First-principles data

DFT-r2SCAN run on GaN (P6_3mc), As_Ga at the (10-10) IDB* inversion domain boundary, q = 0 (remark: not checked against measurements) finished: segregation energy at the site closest to the fault plane (negative = bound) = -0.348 eV
r2SCAN (VASP) run on GaAs (F-43m), As-site P at the (111) ESF, q = 0 (remark: not checked against measurements) finished: segregation energy at the site closest to the fault plane (negative = bound) = -0.001 eV
RPBE on r2SCAN geometries run on NiAl (Pm-3m), Mo_Ni at the (112) APB, one half-crystal displaced by 1/2[11-1] relative to the other (remark: not checked against measurements) finished: segregation energy at the site closest to the fault plane (negative = bound) = -0.423 eV
RPBE on r2SCAN geometries run on Ag (Fm-3m), W on Ag's site at the coherent twin boundary on (111) (remark: not checked against measurements) finished: segregation energy at the site closest to the fault plane (negative = bound) = 0.031 eV, E_seg at the most stable site near the fault, negative for binding = 0.011 eV
PBEsol on rescaled r2SCAN geometries (VASP) run on InAs (F-43m), antimony replacing indium at the intrinsic stacking fault on the (111) plane, q = 0 (remark: not checked against measurements) finished: segregation energy at the site closest to the fault plane (negative = bound) = -0.071 eV
RPBE on rescaled rev-vdW-DF2 geometries run on Br in place of one Si atom 0.6 Å below the Co/Si-terminated CoSi(100) surface, Br relaxes off the site (remark: the same calculation in rev-vdW-DF2 missed its lab check on pure metals) finished: solute segregation energy (zero at the corresponding site 4.4 Å deep, negative where this site is more stable) = -4.43 eV
HSE06 on r2SCAN geometries (VASP) run on SiC (F-43m), interstitial Li atom at an intrinsic stacking fault (ISF) on (111), q = +1 (remark: not checked against measurements; uncertain by about 0.01 eV from the potential step across the fault) finished: minimum segregation energy over sites in the planar fault, for the side of the polar fault on which the defect has the lower energy, negative if bound to the fault = 0.258 eV, dopant segregation energy at the most favorable site near the fault, taken from the side of the polar fault with the lower dopant energy, negative values meaning segregation is favored = 0.001 eV
RPBE on r2SCAN geometries run on Cu (Fm-3m), interstitial F at the extrinsic stacking fault on (111) (remark: not checked against measurements) finished: E_seg at the most favorable fault site, negative for attraction to the fault = -0.113 eV
HSE06 on r2SCAN geometries (VASP) run on Si (Fd-3m), zirconium replacing silicon at the intrinsic stacking fault on the (111) plane, q = 0 (remark: not checked against measurements; a lower structure may be missing) finished: segregation energy at the site closest to the fault plane (negative = bound) = -0.510 eV, E_seg at the most stable site near the fault, negative for binding = -0.518 eV
PBEsol on r2SCAN geometries run on Zr (P6_3/mmc), Sc substituting for Zr at the I2 intrinsic stacking fault on (0001) (remark: not checked against measurements) finished: segregation energy at the site closest to the fault plane (negative = bound) = 0.097 eV, E_seg at the most stable site near the fault, negative for binding = 0.020 eV
BEEF-vdW on rescaled rev-vdW-DF2 geometries run on substitutional I impurity at a lattice site 2.2 Å beneath the (0001) surface of Ti (remark: the same calculation in rev-vdW-DF2 missed its lab check on pure metals; magnetic, but relaxed without spin; reference state: magnetic, but relaxed without spin) finished: solute segregation energy (zero at the corresponding site 4.5 Å deep, negative where this site is more stable) = 0.59 eV
PBEsol on r2SCAN geometries run on CdTe (F-43m), Se solute atom at an Te lattice site, coherent TB on (111),, rotational twin, defect charge q = 0 (remark: not checked against measurements) finished: segregation energy at the site closest to the fault plane (negative = bound) = -0.002 eV
RPBE on rescaled r2SCAN geometries (VASP) run on Al3Sc (Pm-3m), Ge_Sc at the (111) APB, one half-crystal displaced by 1/2[1-10] relative to the other (remark: not checked against measurements; the reference site may not be converged) finished: segregation energy at the site closest to the fault plane (negative = bound) = -0.866 eV
RPBE on rescaled rev-vdW-DF2 geometries run on As in place of one Si atom 3.1 Å below the Ni-terminated δ-Ni2Si(100) surface, axes b < a < c (remark: the same calculation in rev-vdW-DF2 missed its lab check on pure metals; run without spin, though it may be magnetic) finished: solute segregation energy (zero at the corresponding site 3.5 Å deep, negative where this site is more stable) = -0.05 eV
rev-vdW-DF2 run on Ga in place of one Rh atom 0.5 Å below the Si-terminated MnP-type RhSi(011) surface, axes b < a < c, Ga relaxes off the site (remark: this method missed its lab check on pure metals; reference state: a whole plane shifted sideways, so it may depend on the slab's size) finished: solute segregation energy (zero at the corresponding site 3.3 Å deep, negative where this site is more stable) = -0.73 eV
r2SCAN (VASP) run on Ge (Fd-3m), B on Ge's site at the intrinsic stacking fault on (111), charge 0, with its carrier, as in a heavily doped crystal (remark: not checked against measurements) finished: segregation energy at the site closest to the fault plane (negative = bound) = 0.045 eV, E_seg at the most stable site near the fault, negative for binding = -0.010 eV
DFT-r2SCAN run on Ta (Im-3m), Ga solute atom at an Ta lattice site, coherent TB on (112),, translated along the interface relative to the ideal geometry (remark: not checked against measurements; the reference site may not be converged) finished: segregation energy at the site closest to the fault plane (negative = bound) = -0.086 eV
r2SCAN+rVV10 on rescaled rev-vdW-DF2 geometries run on Al in place of one Rh atom 2.3 Å below the Al/Rh-terminated RhAl(110) surface (remark: the same calculation in rev-vdW-DF2 missed its lab check on pure metals; reference state: run without spin, though it may be magnetic) finished: solute segregation energy (zero at the corresponding site 4.3 Å deep, negative where this site is more stable) = -0.81 eV
DFT-r2SCAN run on W (Im-3m), Fe substituting for W at the unstable stacking fault for 1/2[11-1] slip on (112) (remark: not checked against measurements) finished: segregation energy at the site closest to the fault plane (negative = bound) = -0.598 eV
RPBE on r2SCAN geometries run on MoSi2 (I4/mmm), Hf on Mo's site at the stacking fault on (110), with a shift of 1/4[1-11] (remark: not checked against measurements) finished: segregation energy at the site closest to the fault plane (negative = bound) = -0.183 eV, E_seg at the most stable site near the fault, negative for binding = -0.216 eV
HSE06 on r2SCAN geometries run on InN (P6_3mc), Ti substituting for In at the I2 intrinsic stacking fault on (0001), q = +1 (remark: not checked against measurements) finished: dopant segregation energy at the site closest to the fault plane, taken from the side of the polar fault with the lower dopant energy, negative values meaning segregation is favored = 0.143 eV, dopant segregation energy at the most favorable site near the fault, taken from the side of the polar fault with the lower dopant energy, negative values meaning segregation is favored = -0.003 eV
PBEsol on r2SCAN geometries run on AlN (P6_3mc), tellurium on a nitrogen site at an I1-type (0001) stacking fault, q = +1 (remark: not checked against measurements; a lower structure may be missing) finished: dopant segregation energy at the site closest to the fault plane, taken from the side of the polar fault with the lower dopant energy, negative values meaning segregation is favored = -0.091 eV
r2SCAN (VASP) run on GaP (F-43m), Si on Ga's site at the coherent twin boundary on (111), a rotation twin, charge +1 (remark: not checked against measurements; uncertain by about 0.005 eV from the potential step across the fault) finished: dopant segregation energy at the site closest to the fault plane, taken from the side of the polar fault with the lower dopant energy, negative values meaning segregation is favored = 0.014 eV, dopant segregation energy at the most favorable site near the fault, taken from the side of the polar fault with the lower dopant energy, negative values meaning segregation is favored = -0.013 eV
PBEsol on r2SCAN geometries run on GaSb (F-43m), carbon replacing antimony at the intrinsic stacking fault on the (111) plane, q = -1 (remark: not checked against measurements) finished: dopant segregation energy at the site closest to the fault plane, taken from the side of the polar fault with the lower dopant energy, negative values meaning segregation is favored = 0.073 eV, dopant segregation energy at the most favorable site near the fault, taken from the side of the polar fault with the lower dopant energy, negative values meaning segregation is favored = 0.028 eV